Calculated properties

Crystal  Space group  Theory  Result
trigonal intermetallic Mg3Pd2Pt  No. 164  DFT-r2SCAN  Pd 4d electron count per atom (filled states) 9.6; normalized first moment of the occupied Pd 4d projected density of states about EF -3.25 eV; Pt 5d electron count per atom (filled states) 9.4; normalized first moment of the occupied Pt 5d projected density of states about EF -3.38 eV
tetragonal intermetallic AuSn4  No. 88  DFT-r2SCAN  Au 5d electron count per atom (filled states) 9.6; normalized first moment of the occupied Au 5d projected density of states about EF -5.29 eV; Sn 5s electron count per atom (filled states) 1.7; normalized first moment of the occupied Sn 5s projected density of states about EF -6.82 eV; Sn 5p electron count per atom (filled states) 2.4; normalized first moment of the occupied Sn 5p projected density of states about EF -3.50 eV
tetragonal intermetallic Y2ScCu  No. 99  DFT-r2SCAN  Y 4d electron count per atom (filled states) 2.1; normalized first moment of the occupied Y 4d projected density of states about EF -1.19 eV; Sc 3d electron count per atom (filled states) 1.8; normalized first moment of the occupied Sc 3d projected density of states about EF -1.33 eV; Cu 3d electron count per atom (filled states) 9.7; normalized first moment of the occupied Cu 3d projected density of states about EF -3.25 eV
marsturite (NaCaMn3Si5O14(OH))  -  r2SCAN+U  Mn 3d electron count per atom (filled states) 5.2; occupied Mn 3d band centre relative to the VBM -2.20 eV; H 1s electron count per atom (filled states) 0.4; occupied H 1s band centre relative to the VBM -8.38 eV; Si 3p electron count per atom (filled states) 0.9; occupied Si 3p band centre relative to the VBM -6.01 eV
rhombohedral Rb3U4O12 (rubidium uranium oxide)  No. 166  r2SCAN+U  Rb 4p electron count per atom (filled states) 5.9; occupied Rb 4p band centre relative to the VBM -9.50 eV; U 6d electron count per atom (filled states) 1.6; occupied U 6d band centre relative to the VBM -3.62 eV; U 5f electron count per atom (filled states) 2.5; occupied U 5f band centre relative to the VBM -1.74 eV
hexagonal intermetallic Th6TcPb2  No. 189  DFT-r2SCAN  Th 6d electron count per atom (filled states) 2.9; normalized first moment of the occupied Th 6d projected density of states about EF -1.63 eV; Th 5f electron count per atom (filled states) 0.4; normalized first moment of the occupied Th 5f projected density of states about EF -1.14 eV; Tc 4d electron count per atom (filled states) 6.2; normalized first moment of the occupied Tc 4d projected density of states about EF -1.95 eV
C15 CaPd2  -  DFT-r2SCAN  Pd 4d electron count per atom (filled states) 9.5; normalized first moment of the occupied Pd 4d projected density of states about EF -2.83 eV
tetragonal intermetallic CrMn2Pd9  No. 123  DFT-r2SCAN  Cr 3d electron count per atom (filled states) 4.8; normalized first moment of the occupied Cr 3d projected density of states about EF -1.87 eV; Mn 3d electron count per atom (filled states) 5.4; normalized first moment of the occupied Mn 3d projected density of states about EF -3.14 eV; Pd 4d electron count per atom (filled states) 9.4; normalized first moment of the occupied Pd 4d projected density of states about EF -2.73 eV
cubic intermetallic VMnFeCo  No. 216  DFT-r2SCAN  Co 3d electron count per atom (filled states) 7.8; normalized first moment of the occupied Co 3d projected density of states about EF -2.38 eV
Sr2Cu4AlSi3  P-4m2  DFT-r2SCAN  Cu 3d electron count per atom (filled states) 9.7; normalized first moment of the occupied Cu 3d projected density of states about EF -3.52 eV; Al 3p electron count per atom (filled states) 2.5; normalized first moment of the occupied Al 3p projected density of states about EF -3.07 eV; Si 3p electron count per atom (filled states) 3.5; normalized first moment of the occupied Si 3p projected density of states about EF -2.75 eV
LaYbS3  Cmcm  DFT-r2SCAN  La 5d electron count per atom (filled states) 1.7; La 4f electron count per atom (filled states) 0.2; normalized first moment of the occupied La 4f projected density of states about EF -1.43 eV; Yb 5d electron count per atom (filled states) 2.0; Yb 4f electron count per atom (filled states) 13.3; normalized first moment of the occupied Yb 4f projected density of states about EF -1.60 eV
tetragonal KBa2AcF8 (potassium barium actinium fluoride)  No. 119  DFT-r2SCAN  Ac 5f electron count per atom (filled states) 0.4; occupied Ac 5f band centre relative to the VBM -0.73 eV; F 2p electron count per atom (filled states) 5.7; occupied F 2p band centre relative to the VBM -0.66 eV